Simulation summary

Pb in a dilute Ag–Pb alloy at 415 °C and −0.5 GPa
functional: GGA-PBEsol
remark: positive pressure is hydrostatic tension
activation barrier for impurity exchange with a neighbouring vacancy: 0.331 eV
attempt frequency (ν*): 1.63 THz

Tl in Cu at 340 °C and −0.5 GPa
functional: our DFT code (LDA)
remark: positive pressure is hydrostatic tension
activation barrier for impurity exchange with a neighbouring vacancy: 0.317 eV
solute relaxation volume: 11.8 Å3
attempt frequency (ν*): 2.20 THz
log₁₀ solute diffusivity (cm²/s): -16.49

Sb in Cu at 415 °C and −0.8 GPa
functional: VASP (PBE)
remark: positive pressure is hydrostatic tension
activation barrier for impurity exchange with a neighbouring vacancy: 0.445 eV
solute relaxation volume: 12.3 Å3
attempt frequency (ν*): 3.14 THz
log₁₀ solute diffusivity (cm²/s): -12.60